Mg$_6$Sn$_2$Ge (P$\bar{3}$m1) / r²SCAN / calculated band gap E$_g$ 0.3 eV
ThCr2Si2-type BaCo$_2$As$_2$ / PBE / largest atomic magnetic moment 0.47 μB / magnetisation μ$_{0M}$ 0.11 T / abs(P(E$_F$)) 27 % / FM stabilisation energy against the most favourable competing order 1 meV per magnetic atom
SrSnN2 (R-3m) / r²SCAN / mass per unit volume 6.74 g/cm³ / decomposition energy ΔE$_d$ (compound minus competing phases) 81 meV per atom / E$_{coh}$ per atom 4.07 eV atom⁻¹
Tb$_5$OsIr (Cc) / r²SCAN / mass per unit volume 10.71 g/cm³ / decomposition energy ΔE$_d$ (compound minus competing phases) -5 meV per atom / Fermi-level density of states 0.76 per eV per atom
double perovskite Sr$_2$FeWO$_6$ / r²SCAN+U / ΔE$_f$ -2.7 eV atom⁻¹
AgBiCdO$_4$ (P2/m) / HSE06 / calculated smallest valence-to-conduction band separation at the same k-point 1.39 eV
Ta$_4$Os$_2$B$_3$ (Cmcm) / PBE / mass per unit volume 16.38 g/cm³ / decomposition energy ΔE$_d$ (compound minus competing phases) 29 meV per atom / E$_{coh}$ per atom 8.16 eV atom⁻¹ / Fermi-level density of states 0.48 per eV per atom
ReMnSi (P$\bar{3}$m1) / r²SCAN / magnetization M 0.0 μ_B/atom
LiTlO2 (I41/amd), compare: structure / PBE / PBE band gap 0.40 eV
LaNiIr3Be4 (P4/mmm) / r²SCAN / volume per atom 13 Å³/atom
LaVS$_3$ (Pnma), double counting: following, kelvin: 600 / PBEsol+DMFT at 600 K, paramagnetic / calculated energy gap of the paramagnetic state from dynamical mean-field theory 0.0 eV / max. long-lived local moment m$_z$ (DMFT, PM phase) 1.9 μB / largest DMFT instantaneous local moment m$_{inst}$ along the spin quantisation axis 2.36 μB
Ti$_2$FeCu (Fm$\bar{3}$m) / PBE / volume per atom 14 Å³/atom